Task: estimate the HSE06 ΔSCF on r²SCAN+rVV10 geometries result for a C atom (in C2H6N; bonded to 3 H and N; one of 2 alike) of the adsorbed product of the step Hf(NMe2)4 → Hf(NMe2)3* + NMe2* on bare monoclinic HfO2(-111) (coverage 0.76 per nm²) (remark: its lab check passed, but had no case like this; the product may have lower forms).
Answer: C 1s core-electron binding energy (CEBE) from the adsorbate-free substrate's vacuum level on a scale anchored to one measured line 289.87 eV